Within DFT-r2SCAN, Y₈MgC₄ in C2/m, No. 12 is found to have a stiffness matrix element C11 of 138 GPa, a stiffness matrix element C12 of 35.0 GPa, a stiffness matrix element C13 of 22.4 GPa, a stiffness matrix element C22 of 141 GPa, a stiffness matrix element C23 of 44.3 GPa and a stiffness matrix element C33 of 124 GPa.
YMgCu in P6̄2m, No. 189 was studied in DFT-r2SCAN, where its stiffness matrix element C11 equals 85.8 GPa, its stiffness matrix element C12 equals 45.7 GPa, its stiffness matrix element C13 equals 57.3 GPa, its stiffness matrix element C33 equals 77.2 GPa and its stiffness matrix element C44 equals 37.1 GPa.